r2SCAN predicts that Nb4CoP [P4/mcc] has a phonon energy at 50% accumulation of the 77 K electrical resistivity of 18 meV. r2SCAN predicts that YbPdH3 [Pm-3m] has a phonon energy at 50% accumulation of the 77 K electrical resistivity of 10 meV.